Computed values

PBE0-D3(BJ)//ωB97X-D3(BJ) gives the gas-phase protolysis NiCp2 + HCOOH → Ni(HCOO)Cp + CpH (remark: the same calculation in ωB97M-V missed its lab check on transition metals' reaction enthalpies) a ΔH_rxn at 298 K of 34.7 kJ mol⁻¹. CCSD(T)//PBE0-D3(BJ) predicts that the gas-phase reaction IrH(CO)4 → IrH(CO)3 + CO (remark: not checked against measurements) has an enthalpy of reaction at 298 K of 92.7 kJ mol⁻¹. PBE0-D3(BJ)//ωB97X-D3(BJ) predicts that the gas-phase abstraction Ir(EtCp)(cod) + CH3 → Ir(cyclo[C(CHCH3)CHCHCHCH])(cod) + CH4 (cod: 1,5-cyclooctadiene) (remark: the same calculation in ωB97M-V missed its lab check on transition metals' reaction enthalpies) has a ΔH_rxn at 298 K of -69.2 kJ mol⁻¹. r²SCAN-D4//PBE0-D3(BJ) gives the gas-phase reaction GeI4 + NH3 → GeI3(NH2) + HI (remark: not checked against measurements) an enthalpy of reaction at 298 K of 60.7 kJ mol⁻¹. PBE0-D3(BJ)//ωB97X-D3(BJ) predicts that the gas-phase reaction Ru(dmpd)2 + Si(NH2)4 → Ru(NHSi(NH2)3)(dmpd) + Hdmpd (second reactant: a molecular model of an amino group; surface modeled: silicon nitride; Hdmpd: 2,4-dimethyl-1,3-pentadiene, dmpd: 2,4-dimethylpentadienyl) (remark: not checked against measurements; the new group bends back onto the metal, which a surface may not allow) has a ΔH_rxn at 298 K of 90.2 kJ mol⁻¹. CCSD(T)//PBE0-D3(BJ) gives the gas-phase reaction SiH3(NEt2) → SiH4 + EtN=CHMe (remark: not checked against measurements) an enthalpy of reaction at 298 K of 110.2 kJ mol⁻¹. PBE0-D3(BJ)//ωB97X-D3(BJ) predicts that the homogeneous gas reaction in which RuF5 and Si2H6 swap ligands to yield RuHF4 and SiH3SiH2F (remark: not checked against measurements) has a ΔH_rxn at 298 K of -196.3 kJ mol⁻¹. PBE0-D3(BJ) predicts that the gas-phase reaction In(NEt2) → In(NHEt) + C2H4 (remark: not checked against measurements) has an enthalpy of reaction at 298 K of 96.6 kJ mol⁻¹ and an entropy of reaction at 298 K and 1 bar of 172 J/(mol K). CCSD(T)//PBE0-D3(BJ) gives the gas-phase reaction SbH2(OSiMe3) → SbH + SiMe3(OH) (remark: not checked against measurements) an enthalpy of reaction at 298 K of 99.8 kJ mol⁻¹. PBE0-D3(BJ) predicts that the gas-phase reaction SiCl3(NHEt) → SiCl3(NH2) + C2H4 (remark: not checked against measurements) has an enthalpy of reaction at 298 K of 85.9 kJ mol⁻¹ and an entropy of reaction at 298 K and 1 bar of 158 J/(mol K). r²SCAN-D4//PBE0-D3(BJ) gives the gas-phase reaction CH3C(CH2)OH → CH3CCH + H2O (remark: not checked against measurements) an enthalpy of reaction at 298 K of 137.2 kJ mol⁻¹. CCSD(T)//ωB97X-D3(BJ) predicts that the gas-phase oxidative addition RuCl2(CO)2 + NH3 → RuH(NH2)Cl2(CO)2 (remark: the same calculation in ωB97M-V missed its lab check on transition metals' reaction enthalpies) has a ΔH_rxn at 298 K of 35.9 kJ mol⁻¹.